We ran r2SCAN on a K interstitial defect in α-aluminum fluoride and found that its potassium Bader net charge at a total defect charge of +1 is 0.85 e.